Computed values

formula, symmetry, case, method, surface energy per unit area [J m⁻²]
ThCr2Si2-type SrCo2Si2(103) slab, -, NM calculation, DFT (r2SCAN), 1.36
Zr3FeCo8Al4(110) slab, #221, -, DFT (r2SCAN), 2.23